GeI3 (R-3) was studied in LDA, where its harmonic mean of the directional hole effective masses equals 0.926 m₀.
Within HSE06, RbIBr2 (R-3m) is found to have a calculated energy gap of 3.06 eV.
When unstrained Np (β, P4/nmm) is measured, the band gap is 0 eV (metallic, no gap). Np (P4/nmm) (+3.6% (001) biaxial strain, out-of-plane dimension fixed) was studied in r2SCAN+SOC, where its calculated energy gap equals 0.00 eV.
Within BEEF-vdW, Na5PO4Te (P4/nmm) is found to have a C33 of 47.78 GPa, a C44 of 25.20 GPa, a Poisson's ratio from the Hill-averaged bulk and shear moduli of 0.276, a polycrystalline P-wave velocity of 4.910 km s⁻¹, a transverse wave speed c_T in a polycrystalline solid of 2.733 km s⁻¹ and a Debye temperature derived from elastic moduli of 336.4 K.
PtCu6Ge (platinum copper germanide) (P-6m2) was studied in PBEsol, where its volume per atom equals 12.3 Å³ per atom.
Within HSE06, Ta4V5 (P-3m1) (remark: doubtful: it relaxed to a cell whose proportions differ from the given one's by over 8%; without LO-TO splitting) is found to have a maximum zone-center phonon frequency (no LO-TO splitting) of 275 cm⁻¹.
Experiment gives Ba3N2 (phase not stated) a formation enthalpy of -86.9 kcal/mol (298 K). Ba3N2 (P-3m1) was studied in PET-OMat-S (machine-learned potential), where its enthalpy of formation equals -0.39 eV atom⁻¹.
Within r2SCAN+rVV10, NbTiSnS6 (P3m1) is found to have a density ρ of 4.050 g/cm^3, an average nearest-neighbor distance of 2.488 Å, a lattice parameter a of 3.490 Å, a lattice constant c of 17.56 Å and an average distance from the Nb site to its 6 nearest neighbors of 2.498 Å.
When SbSeI (SbSI type, Pnma) is measured, the band gap is 1.61 eV. Within DSH, SbSeI (P6_3mc) is found to have a calculated energy gap of 1.80 eV.
Within r2SCAN, K2AlGaSe4 (C2) (C2 order with 100% unlike pairs) is found to have a volume per atom of 30.2 Å³ per atom.
α-NbO2 (I41/a) (at 3 GPa) was studied in PBEsol, where its calculated smallest valence-to-conduction band gap at the same k-point equals 0.544 eV.
Within r2SCAN+D3(BJ), V2Se5 (Pmmn) is found to have an enthalpy of formation of -0.40 eV atom⁻¹.